Computed values

formula  space group  theory  result
ZrPtP$_{2}$Br$_{2}$  Pm, no. 6  rVV10  lattice constant a 6.038 Å; lattice constant b 3.690 Å; lattice constant c 6.258 Å; density 6.059 g/cm³; mean distance to the nearest neighbour 2.543 Å; β of the conventional cell 93.05 °
CsLiTa$_{2}$O$_{6}$  P4/mmm, no. 123  SevenNet-l3i5 (machine-learned potential)  shear modulus (Hill average) 96.94 GPa; Young's modulus (Hill average) 247.1 GPa; Poisson's ratio (Hill average) 0.275; longitudinal speed of sound in a polycrystal 6.464 km/s; transverse speed of sound in a polycrystal 3.603 km/s; elastic Debye temperature 504.2 K